{"compound": "ordered Cd0.5Hg0.5Te", "space_group": "P3m1, trigonal", "system": "(11-20) slab, d_slab = 4.6 Å", "method": "DFT (PBEsol)", "surface formation energy [J m⁻²]": 0.17}
{"compound": "NiAs-type rhodium monotelluride", "experiment": "a = 3.99, c = 5.66 Å (NiAs type, X-ray diffraction)", "method": "DFT (PBEsol)", "a-axis length [Å]": 4.012, "c-axis length [Å]": 5.606}
{"compound": "monoclinic hafnia", "system": "(001) slab, d_slab = 7.8 Å", "experiment": "HfO2 (phase not stated): electron affinity 2.5 eV", "method": "TPSS", "EA [eV]": 2.66}
{"compound": "NaBiF2Cl2", "space_group": "P4mm, tetragonal", "system": "S dopant on a Cl site (SCl) (next to 4 Bi, 4 Cl, 4 F and 1 Na), 1-in-8 replacement", "method": "DFT (PBE)", "calculated maximum bandgap in the neighbourhood of the Fermi energy [eV]": 1.890, "calculated HOMO-LUMO gap [eV]": 0.593}
{"compound": "NaCl-type indium monotelluride", "system": "(110) slab, d_slab = 8.7 Å", "method": "MACE-MPA-0 (machine-learned potential)", "surface formation energy [J m⁻²]": 0.18}
{"compound": "ordered In0.25Ga0.75S", "space_group": "P3m1, trigonal", "method": "PBE+D3(BJ)", "calculated maximum bandgap in the neighbourhood of the Fermi energy [eV]": 1.246, "calculated HOMO-LUMO gap [eV]": 1.246}
{"compound": "α-quartz germania", "space_group": "P3_221, trigonal", "experiment": "formation enthalpy -131.7 kcal/mol (quartz type)", "method": "PBE+D3(BJ)", "heat of formation [eV per atom]": -1.59}
{"compound": "AlIn2GaSe4", "space_group": "I222", "method": "DFT (PBEsol)", "remark": "doubtful: the cell and its end members may not have kept one structure", "energy of mixing ΔE_mix (reference states: In3GaSe4 and Al3GaSe4, both in space group I-42m) [meV/atom]": 81.88}
{"compound": "CsAg3S2", "space_group": "C2/m", "system": "(100) surface, 21.9 Å film", "method": "DFT (PBEsol)", "ionization energy [eV]": 4.02}
{"compound": "cobalt antimony sulfide", "space_group": "P2_13, cubic", "system": "(001) slab, d_slab = 11.5 Å", "method": "DFT-LDA", "remark": "doubtful: it includes the strain energy of another functional's geometry", "surface formation energy [J m⁻²]": 1.32}
{"compound": "MoCo3", "space_group": "Pm-3m, cubic", "system": "(111) slab, d_slab = 8.2 Å", "method": "DFT (PBEsol)", "total magnetic moment per atom [μ_B/atom]": 0.29}
{"compound": "ordered Al0.75Ga0.25N", "space_group": "Pm-3m, cubic", "system": "neutral H interstitial (H_i), 32-atom cell, μi = μi(pure element)", "method": "SevenNet-l3i5 (machine-learned potential)", "formation energy E_f [eV]": 2.22}
{"compound": "MgMnGe", "space_group": "P4/nmm, tetragonal", "system": "(100) slab, d_slab = 3.9 Å", "method": "SevenNet-l3i5 (machine-learned potential)", "surface formation energy [J m⁻²]": 0.99}
{"compound": "SiGe", "space_group": "Pmma", "system": "neutral Si-on-Ge antisite, under -1.2% of biaxial strain in the (100) plane ({110} on the underlying cubic axes), 32-atom cell", "experiment": "Si0.5Ge0.5 (alloy, amorphous): optical gap 1.45 eV (film, hydrogenated a-Si,Ge:H, about 50 at.% Ge, glow discharge, Tauc plot)", "method": "RPBE", "calculated maximum bandgap in the neighbourhood of the Fermi energy [eV]": 0.429, "calculated HOMO-LUMO gap [eV]": 0.429}
{"compound": "C15 Laves phase BaPd2", "system": "neutral Pd vacancy (VPd), simulation box of 24 atoms", "method": "r2SCAN meta-GGA", "near-Fermi-level density of states (DOS, window half-width ≈ 0.4 eV) [states/eV per atom]": 0.227}
{"compound": "SrB4S7", "space_group": "Pmn2_1, orthorhombic", "system": "Ba dopant on a Sr site (BaSr), 1-in-4 replacement", "method": "DFT (PBEsol)", "substitutional energy [eV]": -0.24}
{"compound": "TiGeSi", "space_group": "F222, orthorhombic", "system": "Ga dopant on a Si site (GaSi), 1-in-12 replacement", "method": "r2SCAN meta-GGA", "near-Fermi-level density of states (DOS, window half-width ≈ 0.4 eV) [states/eV per atom]": 0.366}
{"compound": "Mo2CoS4", "space_group": "C2/m, monoclinic", "system": "(010) slab, d_slab = 8.0 Å", "method": "DFT (PBE)", "near-Fermi-level density of states (DOS, window half-width ≈ 0.2 eV) [states/eV per atom]": 0.643}
{"compound": "2H-SnS2", "space_group": "P-3m1", "system": "sheet, 2 layers", "experiment": "SnS2 (P-3m1): ionisation energy 6.54 eV", "method": "PBE+D3(BJ)", "ionization energy [eV]": 6.72}
{"compound": "PdAu2", "space_group": "Cmcm, orthorhombic", "system": "(001) slab, d_slab = 10.3 Å", "method": "DFT (PBE)", "avg. NN distance rNN [Å]": 2.852, "separation of the film's two opposite outermost atomic planes [Å]": 8.199, "shortest interatomic distance d_min [Å]": 2.834}
{"compound": "PtSn4", "space_group": "Ccce, orthorhombic", "system": "(001) slab, d_slab = 9.8 Å", "method": "DFT (PBE)", "surface formation energy [J m⁻²]": 0.59}
{"compound": "HfCoNiSi2", "space_group": "C2/m, monoclinic", "method": "r²SCAN+rVV10", "remark": "doubtful: it includes the strain energy of another functional's geometry", "heat of formation [eV per atom]": -0.73}
{"compound": "titania(B)", "space_group": "C2/m, monoclinic", "system": "(100) slab, d_slab = 17.5 Å", "experiment": "TiO2 (phase not stated): ionisation energy 7.3 eV", "method": "SCAN", "ionization energy [eV]": 7.84}
{"compound": "dhcp K", "space_group": "P63/mmc", "system": "(10-10) surface, 4.1 Å film", "method": "DFT (PBE)", "near-Fermi-level density of states (DOS, window half-width ≈ 0.2 eV) [states/eV per atom]": 0.822}
{"compound": "PbSnSTe", "space_group": "R3m, rhombohedral", "system": "(11-20) slab, d_slab = 6.5 Å", "method": "HSE06 hybrid DFT", "ionization energy [eV]": 4.58}
{"compound": "I-gold monobromide", "method": "PBE+D3(BJ)", "maximum zone-centre phonon frequency ω_max of the modelled cell [1/cm]": 237.0}
{"compound": "Cu3Au-type Cu3Pt", "system": "neutral Cu vacancy (VCu), copper-rich, 32 atoms/cell", "method": "DFT (PBEsol)", "formation energy E_f [eV]": 1.51}
{"compound": "Pd2In3", "space_group": "P-3m1, trigonal", "method": "DFT-LDA", "near-Fermi-level density of states (DOS, window half-width ≈ 0.2 eV) [states/eV per atom]": 0.328}
{"compound": "zinc blende beryllium selenide", "system": "neutral H interstitial (H_i), beryllium-rich, 54 atoms/cell", "method": "DFT (PBEsol)", "formation energy E_f [eV]": 2.51}
{"compound": "ordered CdS0.75Se0.25", "space_group": "Cm, monoclinic", "system": "(010) slab, d_slab = 6.4 Å", "method": "PBE0@PBE", "ionization energy [eV]": 7.03}
{"compound": "ordered CuIn0.5Al0.5O2", "space_group": "P-3m1, trigonal", "method": "DFT (PBE)", "a-axis length [Å]": 3.111, "c-axis length [Å]": 11.67, "theoretical density [g/cc]": 5.654, "avg. NN distance rNN [Å]": 1.920, "shortest interatomic distance d_min [Å]": 1.863}
{"compound": "silicon", "experiment": "bulk modulus 99 GPa (diamond)", "method": "WC", "bulk modulus B0 [GPa]": 92}